Calculated properties

| Formula | Symmetry | System | Method | Remark | Relative energy taking the P-6m2 atomic ordering with 30% unlike-species pairs as zero [meV per atom] |
|---|---|---|---|---|---|
| hexagonal NbSTe | P-6m2, No. 187 | P-6m2 ordered phase, 5% dissimilar pairs | rev-vdW-DF2 | doubtful: it includes the strain energy of another functional's geometry | -4.069 |